Simulation summary

## Hg$_{3}$MoSe$_{2}$F$_{6}$ in #2
r2SCAN+U results
hole effective mass m$_{h}$* at 12° from [001]: 2.6 mₑ
hole effective mass m$_{h}$* at 27° to the [1−10] axis: 5.0 mₑ
m$_{h}$ at 24° to the (100) plane normal: 9.9 mₑ

## PbB$_{12}$H$_{12}$ in #159
r2SCAN shifted to the HSE06 gap + SOC results
RI (long-wavelength limit): 1.96
clamped-ion dielectric permittivity ε(∞): 3.85
n at 589 nm: 2.02
optical birefringence (λ → ∞): 0.015
birefringence at 589 nm: 0.017
V-number: 22

## Y$_{2}$Rh$_{4}$Sn$_{3}$ in #64
r2SCAN meta-GGA results
NN Rh–Sn separation: 2.62 angstrom
NN Y–Rh separation: 2.89 angstrom

## RbKV2Cl8 in R-3
r2SCAN+U+rVV10 results
ab-plane effective electron mass: 16 mₑ
electron effective mass along [001]: 17 mₑ

## TaRu$_{2}$Pd in #123
r2SCAN meta-GGA results
average Bader volume of Ta: 12.4 Å³
average Bader volume of Ru: 15.5 Å³
average Bader volume of Pd: 15.3 Å³

## TlMnSnBr5 in C2/c
HSE06 hybrid DFT results
max abs(m) in Mn atomic spheres: 4.43 μ_B

## CaZnPb in #186
HSE06 hybrid DFT results
calculated E$_{g}$^SOC: 0.00 eV

## YMgPt$_{2}$Ga$_{2}$ in #164
r2SCAN meta-GGA results
EFG V$_{zz}$ (Y): -2.92 ×10²¹ V/m²
Y-site field-gradient asymmetry parameter: 0.00
EFG V$_{zz}$ (Mg): 0.09 ×10²¹ V/m²
Mg-site field-gradient asymmetry parameter: 0.00
magnitude of the Mg quadrupole coupling constant: 0.428 MHz
Mg NQR frequency ν$_{NQR}$ (highest line): 0.128 MHz